First-principles data

pristine W(100), one impact of a neutral 8 eV He atom, incidence along the surface normal, impact parameters of 1.86 Å and 1.91 Å with respect to two first-layer W atoms, surface temperature 0 K, depth counted downward from the top host atom
functional: r2SCAN molecular dynamics
remark: one trajectory, not a mean
depth of the impinging particle after 22.8 fs of simulation time: 0.57 angstrom
depth of the impinging particle after 26.6 fs of simulation time: 0.69 angstrom
depth of the impinging particle after 41.2 fs of simulation time: -0.09 angstrom
depth of the impinging particle after 49.7 fs of simulation time: -1.38 angstrom
depth of the impinging particle after 53.4 fs of simulation time: -2.02 angstrom
depth of the impinging particle after 60.7 fs of simulation time: -3.29 angstrom